DFT results

formula & symmetry & theory & result \\
\hline
Fe₄Ni₇Rh & #2 & r²SCAN & shear modulus 84.6 GPa; Young's modulus 222 GPa; Poisson ratio 0.31; density 8.99 g/cm³; hydrostatic bulk modulus 199 GPa; universal anisotropy index 1.3 \\
Rb₂NiSnF₆ & #225 & r2SCAN+U & formation energy -2.61 eV/atom \\